| compound | space group | system | functional | coefficient of linear thermal expansion (CLTE) at 300 K from MD simulations using a universal machine-learning potential [10⁻⁶/K] |
|---|---|---|---|---|
| V3GeC2 | P6_3/mmc | temperature: 1600 | PET-OMat, by classical dynamics at 300 K | 10.8 |
| half-Heusler MgAgSb | - | temperature: 800 | PET-MAD, by classical dynamics at 300 K | 21.5 |